Simulation summary

PET-MAD-S 1.6 (machine-learned potential) run on Hf4Zr4Mo3WIr4 (P-43m, no. 215), biaxially strained by +1.5% in the (001) plane finished: energy relative to the unstrained cell = 8.307 meV/atom, mean in-plane stress, positive in tension = 4.796 GPa
r2SCAN run on NbMoSi (Pnma, no. 62), at a pressure of 15 GPa finished: theoretical band gap = 0.0 eV